r2SCAN run on BaRh2B2N in I4/mmm finished: volume-normalized absorption cross section of a small nanosphere in water (400–700 nm) = 16 μm²/μm³, volume-normalized absorption cross section of a small nanosphere in water (700–1350 nm) = 8.8 μm²/μm³